{"formula": "Pt3Tl2", "sg": "P63/mmc", "case": "face: (0 0 1)", "xc": "r²SCAN, with faces that a learned potential relaxed and DFT didn't", "formation energy of a 5 nm nanoparticle from MLIP-relaxed slabs (no DFT relaxation) [eV atom⁻¹]": 0.185}
{"formula": "Al1 Cs1 S2", "sg": "C2/c, #15", "xc": "r2SCAN meta-GGA", "shear modulus μ [GPa]": 9, "Young's modulus (Y) [GPa]": 22}